Simulation summary

At the PBE+SOC level, the (001) face of SnC (Fm$\bar{3}$m) (7.1 Å film) (remark: doubtful: it includes the strain energy of another functional's geometry) shows an E$_{surf}$ of 0.7 J m⁻².
According to PBE+D3, the (11$\bar{2}$0) face of In$_{5}$Sb$_{4}$Bi (R3m) (9.3 Å film) (remark: doubtful: it includes the strain energy of another functional's geometry) has an E$_{surf}$ of 0.5 J m⁻².